r2SCAN+rVV10 gives the Ni (111)/Si-terminated Mo3Si (110) interface (remark: this method failed its lab check) a work of separation of 4.05 J/m², a work of adhesion (at most twice the metal's surface energy) of 4.05 J/m² and a contact angle of 50 degrees. r2SCAN predicts that a crystalline Ru gate electrode on HfO2, interfacial oxygen 4.5 nm⁻² (remark: a learned potential made the glass; this method failed its lab check) has an effective work function of 4.968 eV.